Calculated properties

1. the gas-phase reaction GaMe3(OMe2) → GaMe3 + Me2O: PBE0-D3(BJ) d_reactant(Ga-O), leaving ligand 2.229 angstrom, total bond order to the leaving ligand (Wiberg-Mayer analysis) 0.27, relaxed force constant of the bond that breaks 42 N/m, atoms-in-molecules (AIM) charge on the leaving ligand in the reactant 0.04 e, vertical electronic dissociation energy (unrelaxed fragments) 64 kJ/mol
2. gas-phase reaction GaCl(OiPr)2 → GaCl(OiPr) + OiPr: PBE0-D3(BJ) d_reactant(Ga-O), leaving ligand 1.763 angstrom, total bond order to the leaving ligand (Wiberg-Mayer analysis) 0.84, relaxed force constant of the bond that breaks 381 N/m, atoms-in-molecules (AIM) charge on the leaving ligand in the reactant -0.61 e, vertical electronic dissociation energy (unrelaxed fragments) 369 kJ/mol